DFT results

Na3NdBr6 (No. 148)
functional: r2SCAN+rVV10
crystal density: 3.69 g/cc
energy above the lowest-energy combination of other phases: 39 meV/atom

Sc4O (No. 64)
functional: r2SCAN+rVV10
crystal density: 3.39 g/cc
energy above the lowest-energy combination of other phases: 21 meV/atom
crystal binding energy relative to isolated atoms: 5.23 eV/atom
density of states at the Fermi level: 0.79 per eV per atom

Y6WO12 (R-3)
functional: DFT-r2SCAN
crystal density: 5.89 g/cc
energy above the lowest-energy combination of other phases: -9 meV/atom
crystal binding energy relative to isolated atoms: 7.14 eV/atom
measured: Y6WO12 (Fm-3m): density 6000 kg/m³

Hf3CdN (No. 63)
functional: DFT-r2SCAN
crystal density: 12.56 g/cc
energy above the lowest-energy combination of other phases: 2 meV/atom
crystal binding energy relative to isolated atoms: 5.84 eV/atom
density of states at the Fermi level: 0.52 per eV per atom

TlAg4Se3 (No. 123)
functional: r2SCAN+rVV10
crystal density: 7.88 g/cc
energy above the lowest-energy combination of other phases: 37 meV/atom
crystal binding energy relative to isolated atoms: 3.04 eV/atom
density of states at the Fermi level: 0.44 per eV per atom

AcNiZn2 (No. 63)
functional: DFT-r2SCAN
crystal density: 8.66 g/cc
energy above the lowest-energy combination of other phases: -13 meV/atom
crystal binding energy relative to isolated atoms: 3.12 eV/atom
density of states at the Fermi level: 0.46 per eV per atom

Pt3Se4 (No. 10)
functional: DFT-r2SCAN
crystal density: 9.73 g/cc
energy above the lowest-energy combination of other phases: 184 meV/atom
crystal binding energy relative to isolated atoms: 4.12 eV/atom
density of states at the Fermi level: 0.31 per eV per atom

orthorhombic calcium manganese oxide
functional: DFT-r2SCAN
crystal density: 4.64 g/cc
energy above the lowest-energy combination of other phases: 6 meV/atom
crystal binding energy relative to isolated atoms: 5.38 eV/atom

olivine lithium manganese arsenate
functional: r2SCAN+U
crystal density: 4.10 g/cc
energy above the lowest-energy combination of other phases: -5 meV/atom

CuBe2GaS4 (I-42m)
functional: DFT-r2SCAN
crystal density: 3.53 g/cc
energy above the lowest-energy combination of other phases: 27 meV/atom
crystal binding energy relative to isolated atoms: 4.20 eV/atom

NaMg3Hg2 (Pmma)
functional: DFT-r2SCAN
crystal density: 6.34 g/cc
energy above the lowest-energy combination of other phases: 14 meV/atom
crystal binding energy relative to isolated atoms: 1.39 eV/atom
density of states at the Fermi level: 0.32 per eV per atom

La2Si3 (No. 44)
functional: r2SCAN+rVV10
crystal density: 4.81 g/cc
energy above the lowest-energy combination of other phases: 71 meV/atom
crystal binding energy relative to isolated atoms: 5.29 eV/atom
density of states at the Fermi level: 0.31 per eV per atom

Pm2Ag (P4/mmm)
functional: DFT-r2SCAN
crystal density: 7.67 g/cc
energy above the lowest-energy combination of other phases: 14 meV/atom
density of states at the Fermi level: 1.02 per eV per atom

SrNd3Ni2O8 (No. 38)
functional: r2SCAN+U
crystal density: 7.13 g/cc
energy above the lowest-energy combination of other phases: -4 meV/atom

HfFeAl (No. 63)
functional: DFT-r2SCAN
crystal density: 9.21 g/cc
energy above the lowest-energy combination of other phases: 7 meV/atom
crystal binding energy relative to isolated atoms: 5.27 eV/atom
density of states at the Fermi level: 0.40 per eV per atom

MnOs3 (No. 194)
functional: DFT-r2SCAN
crystal density: 19.08 g/cc
energy above the lowest-energy combination of other phases: 88 meV/atom
crystal binding energy relative to isolated atoms: 6.80 eV/atom
density of states at the Fermi level: 0.89 per eV per atom

CaAgGa6 (P4/mmm)
functional: DFT-r2SCAN
crystal density: 5.98 g/cc
energy above the lowest-energy combination of other phases: 20 meV/atom
crystal binding energy relative to isolated atoms: 2.99 eV/atom
density of states at the Fermi level: 0.26 per eV per atom

CaMgO2 (calcium magnesium dioxide) (No. 166)
functional: r2SCAN+U
crystal density: 3.48 g/cc
energy above the lowest-energy combination of other phases: 93 meV/atom

Ti3Nb2Ge3 (P63/mcm)
functional: DFT-r2SCAN
crystal density: 6.78 g/cc
energy above the lowest-energy combination of other phases: 47 meV/atom
crystal binding energy relative to isolated atoms: 5.46 eV/atom
density of states at the Fermi level: 0.65 per eV per atom

Pt2NiGe (No. 69)
functional: DFT-r2SCAN
crystal density: 15.61 g/cc
energy above the lowest-energy combination of other phases: 16 meV/atom
crystal binding energy relative to isolated atoms: 5.29 eV/atom
density of states at the Fermi level: 0.25 per eV per atom

Na2LiMn(CO3)(PO4) (P1)
functional: r2SCAN+U
crystal density: 2.93 g/cc
energy above the lowest-energy combination of other phases: 23 meV/atom

SmAu2Si2 (No. 139)
functional: DFT-r2SCAN
crystal density: 10.67 g/cc
energy above the lowest-energy combination of other phases: -17 meV/atom
density of states at the Fermi level: 0.24 per eV per atom

TaRu2Zn (Fm-3m)
functional: DFT-r2SCAN
crystal density: 12.86 g/cc
energy above the lowest-energy combination of other phases: 8 meV/atom
crystal binding energy relative to isolated atoms: 5.88 eV/atom
density of states at the Fermi level: 0.83 per eV per atom

CdCr4Se8 (No. 216)
functional: DFT-r2SCAN
crystal density: 5.42 g/cc
energy above the lowest-energy combination of other phases: 43 meV/atom
crystal binding energy relative to isolated atoms: 3.44 eV/atom
density of states at the Fermi level: 0.19 per eV per atom